DFT results

[vdW-DF-cx] L12 Al₃Li: volume = 16.2 Å³/atom